First-principles data

Mg2CdZnO4 (I-42m, no. 121), missing Zn atom, at the allowed chemical potentials that minimize its formation energy by r²SCAN with HSE06 band edges (remark: further charges may be stable) -> formation energy with the Fermi level at midgap 4.38 eV
Nb12WO33 (C2), (001) surface, ending in half a plane of O over O and Nb, from the bulk band edges by DFT (r2SCAN) -> electron affinity 5.30 eV
AgZn2AlTe4 (I-42m, no. 121), missing Al atom by r²SCAN+rVV10 with HSE06 band edges (remark: further charges may be stable) -> acceptor level (0/-1) above Ev 0.47 eV, acceptor level (0/-1) below Ec 1.61 eV, triple acceptor level (-2/-3) above Ev 1.39 eV, triple acceptor level (-2/-3) below Ec 0.69 eV
MgTaN2 (I41/amd, no. 141), (100) surface plane, top layer MgTaN2, then MgTaN2 by DFT (r2SCAN) -> change in distance of the outermost Mg atoms from the slab midplane on relaxation 0.08 Å, change in distance of the outermost Ta atoms from the slab midplane on relaxation -0.14 Å, change in distance of the outermost N atoms from the slab midplane on relaxation 0.07 Å
HfO2 (Pca21, no. 29), defect pair of a Si substitutional on Hf and a Zr substitutional on Hf by PBE0 -> donor level (+1/0) above Ev 1.36 eV, acceptor level (0/-1) above Ev 5.34 eV, double acceptor level (-1/-2) above Ev 5.45 eV
ZnBeSe2 (I-42d, no. 122), vanadium substitutional on Zn, at the allowed chemical potentials that minimize its formation energy by r²SCAN with HSE06 band edges -> formation energy with the Fermi level at midgap 1.26 eV
YScO3 (P63cm, no. 185), Sc antisite on the Y site, 4b site (1/3, 2/3, 0.04) by r²SCAN with HSE06 band edges -> donor level (+1/0) above Ev 0.66 eV, donor level (+1/0) below Ec 4.22 eV
stannite-type Cu2HgGeS4, Ge antisite on the Cu site, at the allowed chemical potentials that minimize its formation energy by r²SCAN with HSE06 band edges (remark: further charges may be stable) -> formation energy with the Fermi level at midgap 1.55 eV
La3Ta2N6 (I4/mmm, no. 139), (001) surface plane, top layer N, then La by DFT (r2SCAN) -> average surface stress (fxx + fyy)/2 (positive in tension) 1.2 N/m
MgTiN2 (R-3m, no. 166) by DFT (r2SCAN) -> calculated min. direct gap 1.72 eV
ZnTa2O6 (Pbcn, no. 60), Ti substitutional on Ta, 4c (0, 0.78, 0.25) by hybrid DFT (HSE06) -> double acceptor level (-1/-2) above Ev 3.82 eV, double acceptor level (-1/-2) below Ec 0.83 eV
YZn3 (Pnma, no. 62), (101) surface plane, top layer Zn, then Y by DFT (r2SCAN) -> E_vac − EF 3.66 eV
Y5Pd2In4 (Pbam), (110) surface, ending in half a plane of In over Pd, Y, Pd, In, 2 Y, 2 Y, In, Pd, Y, Pd, 2 In and In by DFT (r2SCAN) -> E_vac − EF 3.94 eV
LaFe2Al8 (Pbam), (100) surface, ending in Al over 2 Al by DFT (r2SCAN) -> E_vac − EF 3.81 eV
GeS2 (I-42d, no. 122), Cl substitutional on S by r²SCAN with HSE06 band edges -> N_unpaired (q = +1) 0.00, N_unpaired (q = 0) 1, N_unpaired (q = -1) 0.00
Ba2Nb2O7 (Cmc21, no. 36), (100) surface plane, top layer Ba2Nb2O7, then Ba2Nb2O7 by DFT (r2SCAN) -> surface energy 0.87 J m⁻²
Ba4GeSiS8 (Pmc21, no. 26), (100) surface plane, top layer S, then Ba2GeS2, from the bulk band edges by r²SCAN+rVV10 -> ionisation energy 5.95 eV
TaB (Cmcm, no. 63), (001) surface plane, top layer TaB, then TaB by DFT (r2SCAN) -> average surface stress (fxx + fyy)/2 (positive in tension) 2.8 N/m
monoclinic Ga2O3, defect pair of a C substitutional on O and a S substitutional on O by PBE0 (remark: at or just beyond a band edge in HSE06) -> transition level (0/-2) above Ev 4.81 eV, transition level (0/-2) below Ec 0.09 eV
AlN (P63mc, no. 186), Pd_i diffusion, wurtzite, q=0 by DFT (r2SCAN) -> (0 0 1) in-plane migration barrier 1.08 eV, activation barrier for 3D migration (upper bound) 1.91 eV
AuSnF6 (P-1, no. 2) by r²SCAN+rVV10 -> exfoliation energy 25.7 meV/Å^2, E_exf 92 meV atom⁻¹, ionization potential of the 2D sheet 8.46 eV
ZnSn2O5 (Cmcm, no. 63), Er substitutional on Zn, at the allowed chemical potentials that minimize its formation energy by r²SCAN with HSE06 band edges -> formation energy (charge +1, Fermi level at VBM) -2.21 eV, formation energy (charge 0, Fermi level at VBM) 0.51 eV
Mg3ZnO4 (P4/mmm, no. 123), missing Mg atom, Wyckoff position 2h (0.5, 0.5, 0.25) by r²SCAN with HSE06 band edges (remark: further charges may be stable) -> N_unpaired (q = -1) 1, N_unpaired (q = -2) 0.00
Cs3Y2Br9 (R-3c), (01-12) surface, ending in Br over Cs, from the bulk band edges by r²SCAN+rVV10 -> electron affinity 2.75 eV